transition-state theory on r2SCAN+rVV10 gives the reaction O-H* + Hf(NMe2)4 → O-Hf(NMe2)3* + HNMe2 (Hf(NMe2)4 = tetrakis(dimethylamido)hafnium) at a full inhibitor layer of pyridine (bound by pyridine + H* → C5H6N*; 1.4 per nm²) on amorphous TiO2 with 4.1 OH per nm² (1.46 nm² cell, gas at 10 Pa) (remark: not checked against measurements; from a constrained structure, not a true saddle; includes a rearrangement of the surface; one patch of a glass that a learned potential made; the reference layer relaxed to a lower form; with estimated vibrations) a log10(r_net / s⁻¹) per site at 150 °C, competing reactions neglected of 4.1, a log10(r_net / s⁻¹) per site at 250 °C, competing reactions neglected of 4.1 and a log10(r_net / s⁻¹) per site at 350 °C, competing reactions neglected of 3.8. transition-state theory on r2SCAN+rVV10 gives the reaction N-H* + MoCl5 → N-MoCl4* + HCl at a full inhibitor layer of CF3C2H4SH (bound by CF3C2H4SH + NH2* → C3H4SF3* + NH3; 3.4 per nm²) on amorphous Si3N4 surface with 4.3 NH2 nm⁻² and 4.3 NH nm⁻² (1.16 nm² cell, gas at 10 Pa) (remark: not checked against measurements; from a constrained structure, not a true saddle; its edge-sharing tetrahedra may be unusually reactive; one patch of a glass that a learned potential made; the separated products may be too high; the slab has a lower form; with estimated vibrations) a log10(r_net / s⁻¹) per site at 250 °C, competing reactions neglected of -9.3, a log10(r_net / s⁻¹) per site at 400 °C, competing reactions neglected of -7.7 and a log10(r_net / s⁻¹) per site at 550 °C, competing reactions neglected of -6.6. transition-state theory on rev-vdW-DF2//r2SCAN+rVV10 predicts that the reaction [C2H3O2]* + HfCl4 → Cl* + [C2H3O2]HfCl3* at a full inhibitor layer of acetic acid (bound by AcOH → C2H3O2* + ½ H2; 7.4 per nm²) on clean W(110) (1.48 nm² cell, gas at 10 Pa) (remark: not checked against measurements; a chelated product may be lower; an unconfirmed saddle; with estimated vibrations) has a log10(r_net / s⁻¹) per site at 150 °C, competing reactions neglected of -28.0, a log10(r_net / s⁻¹) per site at 250 °C, competing reactions neglected of -22.9 and a log10(r_net / s⁻¹) per site at 350 °C, competing reactions neglected of -19.4. transition-state theory on r2SCAN+rVV10 predicts that the reaction AlMe3 → C3H8Al* + H* (by C-H scission; AlMe3 = trimethylaluminium) at a full inhibitor layer of acetic acid (bound by AcOH → C2H3O2* + ½ H2; 7.6 per nm²) on clean Ru(0001) (1.57 nm² cell, gas at 10 Pa) (remark: not checked against measurements; from a constrained structure, not a true saddle; the final products' energy is unknown; the inhibitors move aside, over an unknown barrier; with estimated vibrations) has a log10(r_net / s⁻¹) per site at 150 °C, competing reactions neglected of -27.4, a log10(r_net / s⁻¹) per site at 250 °C, competing reactions neglected of -22.5 and a log10(r_net / s⁻¹) per site at 350 °C, competing reactions neglected of -19.0.